Calculated properties

* clean amorphous InGaZnO<sub>4</sub>, surface Ga atom (bonded to 3 O, and to O of the adsorbate; 2.0 Å below the adsorbate-free surface's top heavy atom) beside intact adsorbed hexafluoroacetylacetone (enol), θ = 0.86 nm⁻²: HSE06 ΔSCF on r2SCAN+rVV10 geometries (remark: its lab check passed, but had no case like this; one small patch, and a learned potential made the glass; its calibration, in a metal, may not carry over; at best metastable, as a reacted form is lower; a bond of the surface opens) Ga 2p3/2 BE (vs. E<sub>vac</sub> of the adsorbate-free surface, one-point calibration to experiment) 1123.85 eV
* NH<sub>2</sub>/NH-terminated β-Si<sub>3</sub>N<sub>4</sub>(0001) with 6.0 NH<sub>2</sub> nm⁻² and 6.0 NH nm⁻², Ga atom (bonded to 3 C, and to N of the surface) of intact adsorbed GaEt3, θ = 0.67 nm⁻²: PBEsol ΔSCF on r2SCAN+rVV10 geometries (remark: its lab check passed, but had no case like this; its calibration, in a metal, may not carry over) Ga 2p3/2 BE (vs. E<sub>vac</sub> of the adsorbate-free surface, one-point calibration to experiment) 1119.71 eV
* clean GaAs(110), surface Ga atom (bonded to 3 As, and to O of the adsorbate; 0.4 Å below the adsorbate-free surface's top heavy atom) beside intact adsorbed acetylacetone (enol), θ = 0.74 nm⁻²: r2SCAN ΔSCF on r2SCAN+rVV10 geometries (remark: its lab check passed, but had no case like this; its calibration, in a metal, may not carry over) Ga 2p3/2 BE (vs. E<sub>vac</sub> of the adsorbate-free surface, one-point calibration to experiment) 1122.02 eV
* GaN(0001), with three Cl for every four top Ga atoms: r2SCAN ΔSCF on r2SCAN+rVV10 geometries (remark: its lab check passed, but had no case like this; the slab has an unscreened polarization field; its calibration, in a metal, may not carry over) E<sub>B</sub>(Ga 2p3/2) (interior site ~6 Å deep, E<sub>vac</sub> = 0, calibrated to one experimental line) 1123.50 eV
* amorphous SiO<sub>2</sub> bearing 4.1 OH groups per square nanometer, Ga atom (in a molecule with no bond to the surface; bonded to 3 C) of intact adsorbed GaEt3, θ = 0.69 nm⁻²: HSE06 ΔSCF on r2SCAN+rVV10 geometries (remark: its lab check passed, but had no case like this; one small patch, and a learned potential made the glass; the surface is metastable, as it has a lower form; its calibration, in a metal, may not carry over) Ga 2p3/2 BE (vs. E<sub>vac</sub> of the adsorbate-free surface, one-point calibration to experiment) 1121.32 eV
* gaseous gallium triiodide (GaI3), Ga atom (bonded to 3 I), in the isolated-molecule limit: r2SCAN ΔSCF on r2SCAN+rVV10 geometries (remark: its lab check passed, but lacked some of these elements; its calibration, in a metal, may not carry over) vacuum-referenced Ga 2p3/2 core-level binding energy calibrated against one experimental peak 1125.16 eV
* unpassivated silicon (100) in the p(2×2) tilted-dimer structure, Ga atom (in C2H6Ga; bonded to 2 C, and to Si of the surface) of reacted GaMe3 (split into C2H6Ga (on Si) and CH3 (on Si)), θ = 0.85 nm⁻²: r2SCAN ΔSCF on r2SCAN+rVV10 geometries (remark: its lab check passed, but had no case like this; its calibration, in a metal, may not carry over; other products may be lower) Ga 2p3/2 BE (vs. E<sub>vac</sub> of the adsorbate-free surface, one-point calibration to experiment) 1122.12 eV
* clean RuAl(110), Ga atom (in C2H5Ga; bonded to C, and to 2 Ru and 2 Al of the surface) of reacted GaEt3 (split into C2H5Ga (on Al and Ru) and 2 × C2H5 (on Ru)), θ = 1.00 nm⁻²: PBEsol ΔSCF on r2SCAN+rVV10 geometries (remark: its lab check passed, but had no case like this; its calibration, in a metal, may not carry over; other products may be lower) binding energy E<sub>b</sub> of the gallium 2p3/2 level with respect to the Fermi energy after calibration to one experimental line 1115.98 eV
* amorphous HfO<sub>2</sub> bearing 6.7 OH groups per square nanometer, Ga atom (bonded to 3 C, and to O of the surface) of intact adsorbed GaEt3, θ = 0.84 nm⁻²: HSE06 ΔSCF on r2SCAN+rVV10 geometries (remark: its lab check passed, but had no case like this; one small patch, and a learned potential made the glass; its calibration, in a metal, may not carry over) Ga 2p3/2 BE (vs. E<sub>vac</sub> of the adsorbate-free surface, one-point calibration to experiment) 1120.30 eV
* hydroxylated β-Ga2O3(010), with 5.8 terminal OH and 5.8 bridging OH per nm², Ga atom (in GaHO; bonded to O, and to 4 O of the surface) of the adsorbed product of the step (O)2GaEt* + H2O → (O)2Ga(OH)* + C2H6 (earlier: GaEt3 binds at O-H and loses Et as C2H6, then the grafted group loses Et as C2H6 to another O-H), coverage 0.73 per nm²: PBEsol ΔSCF on r2SCAN+rVV10 geometries (remark: its lab check passed, but had no case like this; its calibration, in a metal, may not carry over; the product may have lower forms) Ga 2p3/2 BE (vs. E<sub>vac</sub> of the adsorbate-free surface, one-point calibration to experiment) 1122.20 eV
* clean Ir(111) surface, Ga atom (in CH3Ga; bonded to C, and to 3 Ir of the surface) of reacted GaMe3 (split into CH3Ga (on Ir) and 2 × CH3 (on Ir)), θ = 0.98 nm⁻²: RPBE ΔSCF on r2SCAN+rVV10 geometries (remark: its lab check passed, but had no case like this; its calibration, in a metal, may not carry over; other products may be lower) binding energy E<sub>b</sub> of the gallium 2p3/2 level with respect to the Fermi energy after calibration to one experimental line 1116.13 eV
* amorphous Al2O3 with 7.2 OH per nm², Ga atom (bonded to 3 Cl, and to O of the surface) of intact adsorbed GaCl3, coverage 0.90 per nm²: PBEsol ΔSCF on r2SCAN+rVV10 geometries (remark: its lab check passed, but had no case like this; one small patch, and a learned potential made the glass; the surface is metastable, as it has a lower form; its calibration, in a metal, may not carry over; a bond of the surface opens) Ga 2p3/2 BE (vs. E<sub>vac</sub> of the adsorbate-free surface, one-point calibration to experiment) 1123.32 eV
* pristine (010) facet of Pnma NiSi (smallest lattice constant b), Ga atom (in C2H5Ga; bonded to C, and to 2 Ni of the surface) of reacted GaEt3 (split into C2H5Ga (on Ni) and 2 × C2H5 (on Si)), θ = 0.89 nm⁻²: RPBE ΔSCF on r2SCAN+rVV10 geometries (remark: its lab check passed, but had no case like this; the thin slab distorts; the surface is metastable, as it has a lower form; its calibration, in a metal, may not carry over; other products may be lower) binding energy E<sub>b</sub> of the gallium 2p3/2 level with respect to the Fermi energy after calibration to one experimental line 1116.63 eV